Relaxed structures from a DFT study of Hf(NH2)Cp2Cl2 adsorbed on Hf/N-terminated HfN(100)

They can include metastable forms and reference structures, such as a clean host or a free molecule. Learned potentials proposed many of the starting structures, and made any amorphous part.

A slab (C10Cl2H12Hf61N61, net moment 0.3 μB), relaxed in rev-vdW-DF2 with the first 60 atoms held:
146
Lattice="13.205 0 0 -6.2141 11.6514 0 0 0 25" pbc="T T F"
N 0.01 0 6
Hf 8.166 0.388 6
N 3.117 0.777 6
Hf 11.273 1.165 6
N 6.224 1.554 6
Hf 1.175 1.942 6
N 9.331 2.33 6
Hf 4.282 2.719 6
N -0.767 3.107 6
Hf 7.389 3.495 6
N 2.34 3.884 6
Hf 10.496 4.272 6
N 5.447 4.661 6
Hf 0.398 5.049 6
N 8.554 5.437 6
Hf 3.505 5.826 6
N -1.544 6.214 6
Hf 6.613 6.603 6
N 1.563 6.991 6
Hf -3.485 7.379 6
N 4.671 7.768 6
Hf -0.378 8.156 6
N 7.778 8.544 6
Hf 2.729 8.933 6
N -2.32 9.321 6
Hf 5.836 9.71 6
N 0.787 10.098 6
Hf -4.262 10.486 6
N 3.894 10.875 6
Hf -1.155 11.263 6
Hf 0.01 0 8.265
N 8.166 0.388 8.265
Hf 3.117 0.777 8.265
N 11.273 1.165 8.265
Hf 6.224 1.554 8.265
N 1.175 1.942 8.265
Hf 9.331 2.33 8.265
N 4.282 2.719 8.265
Hf -0.767 3.107 8.265
N 7.389 3.495 8.265
Hf 2.34 3.884 8.265
N 10.496 4.272 8.265
Hf 5.447 4.661 8.265
N 0.398 5.049 8.265
Hf 8.554 5.437 8.265
N 3.505 5.826 8.265
Hf -1.544 6.214 8.265
N 6.613 6.603 8.265
Hf 1.563 6.991 8.265
N -3.485 7.379 8.265
Hf 4.671 7.768 8.265
N -0.378 8.156 8.265
Hf 7.778 8.544 8.265
N 2.729 8.933 8.265
Hf -2.32 9.321 8.265
N 5.836 9.71 8.265
Hf 0.787 10.098 8.265
N -4.262 10.486 8.265
Hf 3.894 10.875 8.265
N -1.155 11.263 8.265
Hf 8.169 0.399 10.532
Hf 11.283 1.185 10.521
Hf 4.267 2.71 10.531
Hf 7.404 3.497 10.532
Hf 10.503 4.264 10.475
Hf 0.383 5.033 10.513
Hf 3.5 5.812 10.529
Hf 6.616 6.6 10.526
Hf -3.482 7.366 10.529
Hf -0.387 8.147 10.532
Hf 2.726 8.935 10.528
Hf 5.845 9.727 10.528
Hf -4.266 10.51 10.531
Hf -1.169 11.271 10.541
N 0.007 0.012 10.572
N 3.105 0.786 10.576
N 6.224 1.561 10.575
Hf 1.166 1.946 10.562
N 9.339 2.328 10.618
N -0.762 3.104 10.61
N 2.331 3.881 10.588
N 5.449 4.652 10.575
N 8.553 5.437 10.598
N -1.542 6.205 10.615
N 1.556 6.979 10.567
N 4.672 7.77 10.568
N 7.786 8.549 10.576
N -2.33 9.318 10.578
N 0.782 10.099 10.559
N 3.899 10.889 10.567
N 10.453 4.278 12.58
N 11.279 1.149 12.749
Hf 6.229 1.547 12.72
Hf 5.451 4.671 12.715
N 0.43 5.055 12.717
Hf 1.57 7.011 12.706
Hf 4.668 7.768 12.711
Hf 7.767 8.537 12.714
Hf -2.313 9.319 12.722
Hf 0.782 10.099 12.709
Hf 3.872 10.854 12.704
Hf -0.004 0.012 12.839
Hf 3.136 0.768 12.811
N 4.29 2.732 12.815
N 7.376 3.49 12.83
Hf 2.34 3.904 12.81
Hf 8.583 5.423 12.789
N 3.51 5.836 12.829
N -3.49 7.398 12.816
N 5.83 9.707 12.832
N -4.273 10.475 12.813
N 8.179 0.4 12.868
N 1.151 1.967 12.894
Hf 9.361 2.366 12.877
Hf -1.567 6.167 12.865
N 6.616 6.601 12.866
N -0.385 8.135 12.869
N 2.723 8.935 12.862
N -1.151 11.259 12.861
Hf -0.841 3.175 12.961
C -1.478 4.924 14.968
N 13.099 0.118 15.099
C 10.446 2.901 15.086
C -1.306 3.404 15.211
C 10.318 5.233 15.243
C 9.578 4.05 15.312
Cl 2.949 0.822 15.403
Cl 2.123 4.122 15.423
H -0.696 5.555 15.42
H 5.907 11.601 15.365
H -3.263 6.223 15.516
H -5.788 10.982 15.493
H 10.204 1.943 15.572
H 8.527 3.983 15.606
Hf 0.66 2.047 15.844
H -0.973 3.339 16.282
H 6.636 11.372 17.907
H 2.277 0.243 18.046
C 0.097 0.706 17.986
C -0.605 1.936 18.005
H 11.519 2.057 17.974
C 1.479 0.978 18.07
C 1.649 2.387 18.125
C 0.361 2.986 18.104
H 2.598 2.914 18.173
H 0.149 4.051 18.169

A slab (C10Cl2H12Hf61N61), relaxed in rev-vdW-DF2 with the first 60 atoms held:
146
Lattice="13.205 0 0 -6.2141 11.6514 0 0 0 25" pbc="T T F"
N 0.01 0 6
Hf 8.166 0.388 6
N 3.117 0.777 6
Hf 11.273 1.165 6
N 6.224 1.554 6
Hf 1.175 1.942 6
N 9.331 2.33 6
Hf 4.282 2.719 6
N -0.767 3.107 6
Hf 7.389 3.495 6
N 2.34 3.884 6
Hf 10.496 4.272 6
N 5.447 4.661 6
Hf 0.398 5.049 6
N 8.554 5.437 6
Hf 3.505 5.826 6
N -1.544 6.214 6
Hf 6.613 6.603 6
N 1.563 6.991 6
Hf -3.485 7.379 6
N 4.671 7.768 6
Hf -0.378 8.156 6
N 7.778 8.544 6
Hf 2.729 8.933 6
N -2.32 9.321 6
Hf 5.836 9.71 6
N 0.787 10.098 6
Hf -4.262 10.486 6
N 3.894 10.875 6
Hf -1.155 11.263 6
Hf 0.01 0 8.265
N 8.166 0.388 8.265
Hf 3.117 0.777 8.265
N 11.273 1.165 8.265
Hf 6.224 1.554 8.265
N 1.175 1.942 8.265
Hf 9.331 2.33 8.265
N 4.282 2.719 8.265
Hf -0.767 3.107 8.265
N 7.389 3.495 8.265
Hf 2.34 3.884 8.265
N 10.496 4.272 8.265
Hf 5.447 4.661 8.265
N 0.398 5.049 8.265
Hf 8.554 5.437 8.265
N 3.505 5.826 8.265
Hf -1.544 6.214 8.265
N 6.613 6.603 8.265
Hf 1.563 6.991 8.265
N -3.485 7.379 8.265
Hf 4.671 7.768 8.265
N -0.378 8.156 8.265
Hf 7.778 8.544 8.265
N 2.729 8.933 8.265
Hf -2.32 9.321 8.265
N 5.836 9.71 8.265
Hf 0.787 10.098 8.265
N -4.262 10.486 8.265
Hf 3.894 10.875 8.265
N -1.155 11.263 8.265
Hf 8.169 0.399 10.532
Hf 11.283 1.184 10.522
Hf 4.267 2.71 10.531
Hf 7.403 3.497 10.533
Hf 10.503 4.264 10.474
Hf 0.383 5.033 10.513
Hf 3.5 5.812 10.529
Hf 6.616 6.6 10.526
Hf -3.482 7.366 10.529
Hf -0.387 8.148 10.531
Hf 2.725 8.935 10.527
Hf 5.845 9.727 10.528
Hf -4.267 10.51 10.531
Hf -1.169 11.272 10.541
N 0.007 0.012 10.57
N 3.106 0.786 10.576
N 6.224 1.561 10.576
Hf 1.166 1.946 10.562
N 9.339 2.328 10.619
N -0.762 3.104 10.609
N 2.331 3.881 10.588
N 5.449 4.652 10.575
N 8.553 5.437 10.597
N -1.541 6.205 10.613
N 1.556 6.979 10.567
N 4.672 7.77 10.569
N 7.786 8.549 10.575
N -2.33 9.319 10.578
N 0.782 10.099 10.559
N 3.899 10.889 10.567
N 10.453 4.278 12.581
Hf 6.229 1.547 12.72
Hf 5.451 4.671 12.715
N 0.429 5.055 12.718
Hf 1.57 7.011 12.706
Hf 4.669 7.768 12.712
Hf 7.767 8.537 12.713
Hf -2.313 9.32 12.722
Hf 0.782 10.099 12.709
Hf 3.872 10.854 12.704
Hf -0.004 0.011 12.836
Hf 3.136 0.769 12.811
N 11.278 1.149 12.75
N 4.29 2.732 12.815
N 7.377 3.49 12.831
Hf 2.34 3.904 12.81
Hf 8.582 5.424 12.788
N 3.509 5.836 12.83
N -3.49 7.398 12.816
N 5.83 9.707 12.832
N -4.273 10.475 12.813
N 8.179 0.4 12.869
N 1.151 1.966 12.897
Hf 9.362 2.366 12.876
Hf -1.568 6.168 12.863
N 6.616 6.601 12.866
N -0.385 8.136 12.868
N 2.723 8.935 12.862
N -1.151 11.259 12.861
Hf -0.84 3.173 12.957
C -1.478 4.932 14.968
N 13.098 0.114 15.095
C 10.452 2.907 15.094
C -1.301 3.414 15.208
C 10.318 5.237 15.243
C 9.581 4.052 15.318
Cl 2.948 0.824 15.403
Cl 2.119 4.119 15.427
H -0.697 5.565 15.416
H 5.904 11.597 15.357
H -3.266 6.227 15.51
H -5.791 10.979 15.491
H 10.215 1.945 15.574
H 8.53 3.982 15.61
Hf 0.656 2.045 15.835
H -0.953 3.354 16.276
H 6.574 11.38 17.894
H 2.227 0.19 18.027
C 0.058 0.703 17.976
C -0.615 1.949 18.002
H 11.512 2.095 17.971
C 1.447 0.943 18.057
C 1.648 2.348 18.118
C 0.374 2.976 18.102
H 2.609 2.854 18.165
H 0.187 4.046 18.172

A slab (C10Cl2H12Hf61N61, net moment 0.5 μB), relaxed in rev-vdW-DF2 with the first 60 atoms held:
146
Lattice="13.205 0 0 -6.2141 11.6514 0 0 0 25" pbc="T T F"
N 0.01 0 6
Hf 8.166 0.388 6
N 3.117 0.777 6
Hf 11.273 1.165 6
N 6.224 1.554 6
Hf 1.175 1.942 6
N 9.331 2.33 6
Hf 4.282 2.719 6
N -0.767 3.107 6
Hf 7.389 3.495 6
N 2.34 3.884 6
Hf 10.496 4.272 6
N 5.447 4.661 6
Hf 0.398 5.049 6
N 8.554 5.437 6
Hf 3.505 5.826 6
N -1.544 6.214 6
Hf 6.613 6.603 6
N 1.563 6.991 6
Hf -3.485 7.379 6
N 4.671 7.768 6
Hf -0.378 8.156 6
N 7.778 8.544 6
Hf 2.729 8.933 6
N -2.32 9.321 6
Hf 5.836 9.71 6
N 0.787 10.098 6
Hf -4.262 10.486 6
N 3.894 10.875 6
Hf -1.155 11.263 6
Hf 0.01 0 8.265
N 8.166 0.388 8.265
Hf 3.117 0.777 8.265
N 11.273 1.165 8.265
Hf 6.224 1.554 8.265
N 1.175 1.942 8.265
Hf 9.331 2.33 8.265
N 4.282 2.719 8.265
Hf -0.767 3.107 8.265
N 7.389 3.495 8.265
Hf 2.34 3.884 8.265
N 10.496 4.272 8.265
Hf 5.447 4.661 8.265
N 0.398 5.049 8.265
Hf 8.554 5.437 8.265
N 3.505 5.826 8.265
Hf -1.544 6.214 8.265
N 6.613 6.603 8.265
Hf 1.563 6.991 8.265
N -3.485 7.379 8.265
Hf 4.671 7.768 8.265
N -0.378 8.156 8.265
Hf 7.778 8.544 8.265
N 2.729 8.933 8.265
Hf -2.32 9.321 8.265
N 5.836 9.71 8.265
Hf 0.787 10.098 8.265
N -4.262 10.486 8.265
Hf 3.894 10.875 8.265
N -1.155 11.263 8.265
Hf 8.172 0.38 10.53
Hf 11.274 1.152 10.524
Hf 1.171 1.935 10.52
Hf 4.279 2.717 10.53
Hf 7.385 3.496 10.529
Hf 10.5 4.271 10.533
Hf 0.398 5.046 10.53
Hf 3.516 5.844 10.534
Hf 6.601 6.621 10.534
Hf -3.496 7.381 10.529
Hf -0.376 8.152 10.529
Hf 2.751 8.931 10.534
Hf -4.274 10.481 10.524
Hf -1.158 11.266 10.533
N -6.209 11.644 10.539
N 3.112 0.773 10.58
N 6.224 1.551 10.57
N 9.333 2.327 10.568
N -0.767 3.101 10.579
N 2.343 3.888 10.575
N 5.446 4.667 10.574
N 8.548 5.439 10.571
N -1.546 6.213 10.57
N 1.57 6.993 10.574
N 4.675 7.774 10.59
N 7.774 8.548 10.569
N -2.324 9.321 10.568
Hf 5.833 9.706 10.562
N 0.791 10.093 10.572
N 3.899 10.873 10.569
Hf 0.036 0.044 12.733
Hf 3.104 0.78 12.745
Hf 6.218 1.549 12.72
Hf 9.325 2.337 12.711
Hf -0.758 3.097 12.744
Hf 2.338 3.88 12.721
Hf 5.449 4.65 12.719
Hf 8.555 5.431 12.717
Hf -1.544 6.206 12.72
Hf 1.553 6.987 12.72
Hf -2.311 9.318 12.711
Hf 0.781 10.095 12.717
N 8.153 0.394 12.831
N 11.262 1.172 12.786
N 1.186 1.96 12.79
N 3.504 5.823 12.849
N 6.611 6.588 12.822
N -3.474 7.37 12.831
Hf 7.796 8.534 12.789
N 2.717 8.925 12.822
N -4.251 10.479 12.785
Hf 3.877 10.887 12.789
N 4.278 2.719 12.86
N 7.386 3.493 12.858
N 10.496 4.266 12.867
N 0.401 5.046 12.86
Hf 4.673 7.771 12.875
N -0.379 8.152 12.858
N 5.839 9.715 12.861
N -1.16 11.26 12.867
H 6.566 10.896 14.661
N 4.74 7.885 15.224
Cl 7.846 8.372 15.442
Cl 3.717 10.857 15.442
C -6.195 11.643 15.352
H 5.156 6.986 15.502
H 3.751 7.833 15.501
C 1.437 0.096 15.628
C -0.561 1.29 15.629
H 11.586 1.528 15.56
H -4.067 10.927 15.559
C 1.679 1.377 16.12
C 0.453 2.11 16.121
Hf 5.762 9.583 16.214
H 2.64 1.745 16.482
H 0.322 3.13 16.483
H 5.967 7.372 18.337
C 5.893 8.457 18.33
H 3.671 8.831 18.328
H 8.04 9.11 18.326
C 4.685 9.225 18.325
C 5.051 10.605 18.342
H 4.365 11.447 18.311
H -6.157 11.609 18.309
C 6.987 9.375 18.351
C 6.465 10.691 18.358

A slab (C10Cl2H12Hf61N61, net moment 0.5 μB), relaxed in rev-vdW-DF2 with the first 60 atoms held:
146
Lattice="13.205 0 0 -6.2141 11.6514 0 0 0 25" pbc="T T F"
N 0.01 0 6
Hf 8.166 0.388 6
N 3.117 0.777 6
Hf 11.273 1.165 6
N 6.224 1.554 6
Hf 1.175 1.942 6
N 9.331 2.33 6
Hf 4.282 2.719 6
N -0.767 3.107 6
Hf 7.389 3.495 6
N 2.34 3.884 6
Hf 10.496 4.272 6
N 5.447 4.661 6
Hf 0.398 5.049 6
N 8.554 5.437 6
Hf 3.505 5.826 6
N -1.544 6.214 6
Hf 6.613 6.603 6
N 1.563 6.991 6
Hf -3.485 7.379 6
N 4.671 7.768 6
Hf -0.378 8.156 6
N 7.778 8.544 6
Hf 2.729 8.933 6
N -2.32 9.321 6
Hf 5.836 9.71 6
N 0.787 10.098 6
Hf -4.262 10.486 6
N 3.894 10.875 6
Hf -1.155 11.263 6
Hf 0.01 0 8.265
N 8.166 0.388 8.265
Hf 3.117 0.777 8.265
N 11.273 1.165 8.265
Hf 6.224 1.554 8.265
N 1.175 1.942 8.265
Hf 9.331 2.33 8.265
N 4.282 2.719 8.265
Hf -0.767 3.107 8.265
N 7.389 3.495 8.265
Hf 2.34 3.884 8.265
N 10.496 4.272 8.265
Hf 5.447 4.661 8.265
N 0.398 5.049 8.265
Hf 8.554 5.437 8.265
N 3.505 5.826 8.265
Hf -1.544 6.214 8.265
N 6.613 6.603 8.265
Hf 1.563 6.991 8.265
N -3.485 7.379 8.265
Hf 4.671 7.768 8.265
N -0.378 8.156 8.265
Hf 7.778 8.544 8.265
N 2.729 8.933 8.265
Hf -2.32 9.321 8.265
N 5.836 9.71 8.265
Hf 0.787 10.098 8.265
N -4.262 10.486 8.265
Hf 3.894 10.875 8.265
N -1.155 11.263 8.265
Hf 8.172 0.38 10.53
Hf 11.274 1.152 10.524
Hf 1.171 1.935 10.52
Hf 4.28 2.717 10.53
Hf 7.385 3.496 10.529
Hf 10.5 4.271 10.533
Hf 0.398 5.046 10.53
Hf 3.516 5.843 10.534
Hf 6.601 6.622 10.534
Hf -3.496 7.381 10.529
Hf -0.376 8.152 10.529
Hf 2.751 8.931 10.534
Hf -4.274 10.481 10.524
Hf -1.158 11.266 10.533
N -6.209 11.644 10.539
N 3.112 0.773 10.579
N 6.225 1.551 10.57
N 9.333 2.327 10.568
N -0.767 3.101 10.58
N 2.343 3.888 10.575
N 5.446 4.667 10.574
N 8.548 5.439 10.572
N -1.546 6.213 10.57
N 1.57 6.993 10.574
N 4.675 7.774 10.59
N 7.774 8.548 10.569
N -2.324 9.321 10.568
Hf 5.834 9.706 10.562
N 0.791 10.093 10.571
N 3.899 10.873 10.569
Hf 0.037 0.044 12.733
Hf 3.104 0.78 12.744
Hf 6.218 1.549 12.72
Hf 9.325 2.337 12.711
Hf -0.758 3.097 12.746
Hf 2.338 3.88 12.721
Hf 5.449 4.649 12.719
Hf 8.555 5.431 12.717
Hf -1.544 6.206 12.72
Hf 1.553 6.987 12.719
Hf -2.311 9.319 12.711
Hf 0.781 10.095 12.717
N 8.153 0.394 12.831
N 11.261 1.171 12.785
N 1.186 1.96 12.79
N 3.504 5.823 12.849
N 6.611 6.589 12.822
N -3.474 7.37 12.831
Hf 7.797 8.535 12.789
N 2.718 8.924 12.822
N -4.251 10.48 12.786
Hf 3.877 10.886 12.789
N 4.279 2.719 12.86
N 7.386 3.493 12.858
N 10.496 4.266 12.867
N 0.401 5.046 12.86
Hf 4.673 7.771 12.875
N -0.379 8.151 12.858
N 5.839 9.715 12.86
N -1.16 11.26 12.867
H 6.543 10.909 14.662
N 4.746 7.881 15.224
C -0.001 0.003 15.352
Cl 7.85 8.381 15.44
Cl 3.712 10.849 15.444
H 5.166 6.983 15.499
H 3.757 7.824 15.503
C 1.416 0.106 15.632
C -0.579 1.304 15.624
H 11.568 1.542 15.553
H -4.088 10.936 15.565
C 1.66 1.387 16.122
C 0.436 2.123 16.116
Hf 5.762 9.581 16.214
H 2.62 1.754 16.485
H 0.306 3.144 16.476
H 13.066 0.063 18.312
H 6.188 7.392 18.316
C 6.009 8.464 18.319
H 3.762 8.623 18.347
C 4.733 9.112 18.335
H 8.084 9.325 18.295
C 7.01 9.485 18.332
H 4.198 11.29 18.345
C 4.964 10.52 18.362
C 6.362 10.744 18.359
